First-principles data

At the r2SCAN+rVV10 level, Y₂CuInTe₄ in Cmcm, No. 63 shows a hole effective mass along b of 0.35 m_0, a hole effective mass along the a axis of 0.53 m_0 and a hole effective mass along the c axis of 1.8 m_0.
According to r2SCAN, Ca2LaTaN4 in Pmn21 has a hole effective mass along the a axis of 1.1 m_0, a hole effective mass along the c axis of 2.7 m_0 and a hole effective mass along b of 30 m_0.
At the r2SCAN+rVV10 level, LaY3Se6 in P21/m shows a hole effective mass along a direction 4° from [10−1] of 0.27 m_0, a hole effective mass along b of 1.1 m_0 and a hole effective mass along a direction 5° from [101] of 1.3 m_0.
At the r2SCAN+rVV10 level, Ag2TcI6 in R-3 shows a hole effective mass in the ab plane of 1.6 m_0 and a hole effective mass along the c axis of 1.9 m_0.